First-principles data

formula  case  functional  remark  quadrupole coupling C_Q of ¹⁷O [MHz]  field-gradient asymmetry η
low-density a-InGaZnO4 model with ρ = 5.53 g·cm⁻³  O atom (bonded to 3 Ga; 3.60 Å from the defect) at an O vacancy (charge +2; the missing O was bonded to 3 In and 1 Ga; nearest metals Ga at 2.1 Å, In at 2.3 Å, In at 2.6 Å, In at 2.6 Å and Ga at 3.3 Å)  r²SCAN  such values missed their lab check; a learned potential made the glass; includes a lasting rearrangement of the glass  4.51  0.66